According to BEEF-vdW, the V5Mn6Ge(010) surface in #65 (d_slab = 6.0 Å) (remark: doubtful) has a theoretical band gap of 0.00 eV.

At the rVV10 level, a sheet of MnSnS4 in P2/m (2 layers) shows a net magnetization of 0.48 μ_B/atom.

According to r2SCAN, the KFeAgF6(100) surface in #5 (d_slab = 5.9 Å) has a net magnetization of 0.44 μ_B/atom.

At the HSE06 level, the Na6AsBi(11-20) surface in #187 (d_slab = 10.5 Å) shows a surface energy γ of 0.34 J/m^2.

At the HSE06 level, the (10-11) surface of RaAs2O6 in P-31m (10.4 Å film) shows a mean nearest-neighbour (NN) spacing of 1.890 Å, a z_max − z_min of the slab's atomic positions of 9.308 Å and a shortest interatomic distance d_min of 1.668 Å.

At the PBEsol level, the Tl2ZrF6(10-10) surface in #164 (d_slab = 21.0 Å) shows a surface energy γ of 0.11 J/m^2.

According to r2SCAN+D3(BJ), Ba2CuPoO6 in #225 has a DOS within ~0.4 eV of EF of 0.258 states/eV per atom.

According to PBEsol, the InGa4As5(100) surface in #119 (d_slab = 6.1 Å) has a conduction band minimum below the vacuum level of 4.82 eV.